At the one-shot HSE06 on r²SCAN+rVV10 orbitals and geometries level, a polar o-phase (Pca21) ZrO$_2$ (001) film with 3 layers of metal ions and vacuum on both sides (polar axis c, with 2 H2O taken up on each face and 1 × (H⁺ taken off on the positive face and H⁺ added on the negative face) per 27 Å² cell) (remark: not checked against measurements; the bare film is only metastable; sensitive to the arrangement of H) shows a Δ(E$_{vac}$ − E$_{VBM}$) relative to the bare film (bulk VBM, mean of the two faces) of -1.43 eV.